First-principles data

LaFBr2 [P6_3/mmc], at the lattice parameters of LaFI2 by CAM-B3LYP -> theoretical E_g (direct) 8.428 eV
AgInSnS4 [I-4] by r2SCAN -> theoretical E_g (direct) 1.601 eV
gallium(III) sulfide (Ga2S3) [Imm2] by B1WC -> theoretical E_g (direct) 2.659 eV; vs measured: Ga2S3 (α, monoclinic, Cc): optical gap 3.44 eV
Mg3Te2S [Cc], +1.5% biaxial strain in the (001) plane by M05-2X -> theoretical E_g (direct) 5.017 eV
Ca2TeI2 [R-3m], at the lattice parameters of Sr2TeI2 by r2SCAN+rVV10 -> theoretical E_g (direct) 3.703 eV
HfPtSi [F-43m], at 7.5 gigapascals by HSE06 -> theoretical E_g (direct) 2.778 eV
Ba2TiSnO6 [C2/m], at the lattice parameters of Ba2PbSnO6 by HSE06 -> theoretical E_g (direct) 3.483 eV
magnesium sulfate (MgSO4) [Pmn2_1] by HSE06 -> theoretical E_g (direct) 8.124 eV
CsSrCO3F [P-6m2] by HSE06 -> theoretical E_g (direct) 6.003 eV
GeTe2 [P3121] by B1WC -> theoretical E_g (direct) 0.999 eV
Sc2PbSnO6 [R3], (0001) biaxial strain, ε = +1% by DD-r2SCANH -> theoretical E_g (direct) 4.186 eV
Mg2LaNbO6 [R3] by MVS -> theoretical E_g (direct) 4.274 eV